Calculated properties

barium titanate (P2₁/m), cesium-for-barium substitution, substitution level 1/6 by r²SCAN+D3(BJ)-ATM -> net spin moment of the cell 1 μB, largest spin moment on one atom 0.466 μB
Y2Sc2GaN5 (R3m), Mn substituting for Sc (site 2 of 2), 1 in 6 by GGA-PBEsol -> net spin moment of the cell 2 μB, largest spin moment on one atom 2.260 μB
pyrochlore gadolinium stannate, strontium-for-gadolinium substitution, substitution level 1/8 by r2SCAN meta-GGA -> net spin moment of the cell 48.01 μB, largest spin moment on one atom 6.915 μB
InAl₅As₃Sb₃ (P3m1), lead-for-indium substitution, substitution level 1/4 by HSE06 hybrid DFT (remark: doubtful) -> net spin moment of the cell 0.000 μB, largest spin moment on one atom 0.000 μB